Calculated properties

## La₂PtAuGa₄Al₈ [#139]
PBEsol results
bulk modulus K: 96 GPa

## YCu₂P₂Te₂O₄ [#139]
rev-vdW-DF2 results
ΔEf: -1.24 eV/atom

## TiSnPtSe₆ [#149], P = 2 GPa
SCAN+rVV10 results
volume: 22.8 Å³/atom

## Ta₃TiC₂Ge₂ [#156]
r2SCAN results
bulk modulus K: 205 GPa

## Sc₃Al [#221], lattice parameters set to Sc₃Sn values
vdW-DF2 results
bulk modulus K: 46 GPa

## CaMgRh₂Si₂ [#164]
mBEEF results
density of electronic states g(E) within roughly 0.2 eV on either side of the Fermi level: 0.543 states/eV per atom

## Ba₂InGaO₅ [#8], under biaxial strain of -0.5% in the (001) plane
PBEsol results
electron effective mass m*: 0.32 m0

## C₁₀H₁₆O₅ [#1], P = 2 GPa
HSE06+BSE results
binding energy E_bind of the lowest momentum-direct exciton: 1.690 eV
lowest optically allowed excitonic transition energy: 6.246 eV
n_BSE(589 nm): 1.719